Calculated properties

[DFT (r2SCAN)] GaAs (100)–Hf₄CuSi₄ interface: interface energy = 0.49 J/m²
[DFT (r2SCAN)] TiN on H-terminated diamond(111): interface energy = 0.54 J/m²
[DFT (r2SCAN)] O-terminated diamond (111)–Sc₂Pt interface: interface energy = -6.51 J/m²
[DFT (r2SCAN)] Si (100)–Rh₂Si interface, with segregated Be: interface energy = 0.30 J/m²
[DFT (r2SCAN)] H-terminated diamond (110)–Ni₃Ge interface: interface energy = 0.71 J/m²
[DFT (r2SCAN)] CdS (0001)–WNi₄ interface: interface energy = 0.85 J/m²
[DFT (r2SCAN)] 6H-SiC (0001̄)–RuO₂ interface: interface energy = -3.41 J/m²
[DFT (r2SCAN)] AlGaAs₂ (001)–HfRh₃ interface: interface energy = 0.32 J/m²